crystal & space group & system & method & remark & result \\
\hline
InGaZnO4 & P2/m, #10 & hafnium incorporated on the indium sublattice, Ga and Zn ordered in rows, charge +1, on the In site with 6 O at 2.17 to 2.23 Å, atom: O with 1 Ga at 1.88 Å, 2 Zn at 2.00 Å and 1 Hf at 2.33 Å, 2.3 Å from the defect & HSE06 ΔSCF on r²SCAN geometries & such values missed their lab check & core-level O 1s binding-energy shift (relative to the same site in the perfect crystal) 0.39 eV; core-level O 1s binding-energy shift (relative to the mean over O's sites in the perfect crystal) 0.45 eV \\
a-HfO2/a-SiO2 MIM structure (TiN(001) electrodes, added O dose of 1.7 × 10¹⁴ atoms/cm²) & - & O atom (bonded to 4 Hf at 2.08 to 2.49 Å; 3.6 Å from the defect's centre; 4.1 Å into the amorphous HfO2 from the electrode's outer plane) at interstitial N (2.1 Å into the amorphous HfO2 from the electrode's outer plane) in a stack & PBEsol ΔSCF on r²SCAN geometries & atoms' shifts narrowly missed their lab check; one small model of the interface; includes a wider rearrangement of the stack; the shift's zero is unsure by a few tenths of an eV & core-level O 1s binding-energy shift (relative to the mean line 3 to 5.5 Å from the metal in the amorphous HfO2 without the defect) -0.42 eV; initial-state part of the O 1s shift (relative to the mean line 3 to 5.5 Å from the metal in the amorphous HfO2 without the defect) -0.35 eV; final-state (screening) part of the O 1s shift (relative to the mean line 3 to 5.5 Å from the metal in the amorphous HfO2 without the defect) -0.07 eV \\